## Sn<sub>5</sub>AuP<sub>4</sub> (110) in I4/mmm, no. 139, 11.1 Å thin film
rev-vdW-DF2 results
work function Φ: 4.72 eV

## SrRbCl₂Br in P4/mbm, No. 127, (100) face, 11.4 Å film
MVS results
electron affinity (EA): 1.41 eV

## tavorite FeLiSO<sub>4</sub>F, neutral lithium vacancy defect (VLi), 32 atoms per supercell
r2SCAN meta-GGA results
remark: doubtful
net spin magnetisation per cell: 0.067 μB
max. atomic spin moment m<sub>s</sub>: 3.709 μB

## Ga<sub>4</sub>InAsSb<sub>4</sub> (11-20) in R3m, no. 160, 4.3 Å thin film
HSE06 hybrid DFT results
remark: doubtful: it includes the strain energy of another functional's geometry
surface energy σ: 0.37 J/m^2

## SrS<sub>2</sub>O<sub>6</sub>, chlorine replacing sulfur (ClS) in a sheet, Cl doping level: 25%
HISS results
remark: doubtful
ionisation energy: 8.24 eV

## Zn<sub>3</sub>S<sub>2</sub>Te in Imm2, no. 44, neutral sulfur-on-tellurium antisite defect (STe), 30 atoms per supercell
HSE06 hybrid DFT results
avg. 1NN radial relaxation around the defect (+ outward, − inward): -0.214 angstrom
largest atomic shift in the host crystal: 0.222 angstrom

## CsCl-type HgCa (110) in Pm-3m, no. 221, 13.1 Å thin film
DFT (PBEsol) results
density of states within about 0.2 eV of the Fermi energy: 0.582 states/eV per atom

## MoFe<sub>2</sub> (10-10) in P6<sub>3</sub>/mmc, no. 194, 4.0 Å thin film
PBEsol+SOC results
density of states within about 0.2 eV of the Fermi energy: 1.371 states/eV per atom
max. atomic spin moment m<sub>s</sub>: 2.469 μB
largest orbital moment magnitude on any atom: 0.090 μB

## Ta3NbMo4 in P4/mmm, Ti substituting for Nb, 1 in 4
r2SCAN meta-GGA results
substitution energy: 0.22 eV

## HfMgO<sub>3</sub> in R-3, no. 148, neutral magnesium-on-hafnium antisite defect (MgHf), 70 atoms per supercell
DFT (PBEsol) results
calculated widest band gap in the vicinity of the Fermi level: 4.834 eV
calculated electronic gap between occupied and empty levels: 0.000 eV

## AlSc<sub>3</sub>Ba<sub>6</sub>O<sub>12</sub> in Amm2, no. 38
DFT (PBEsol) results
atomic volume: 16.0 Å³ per atom

## Al<sub>2</sub>Co<sub>5</sub>Ti<sub>3</sub> in P4/mmm, no. 123
WC results
magnetization M: 0.17 Bohr magnetons per atom